Calculated properties

According to r²SCAN, Sn2Pb3Si3 (space group Pm, #6) (remark: doubtful: it relaxed to a cell whose proportions differ from the given one's by over 8%) has a density of states within about 0.2 eV of the Fermi level of 0.224 states/eV per atom.